Simulation summary

PET-MAD-S 1.6 (machine-learned potential) predicts that ScTiB4 (P6/mmm) has a bulk elastic modulus of 187 GPa.

hybrid DFT (HSE06) predicts that Si3Ge2Sn (I-4m2) (-3.6% uniaxial strain along [001]) has a mean atomic volume of 22.7 A^3/atom.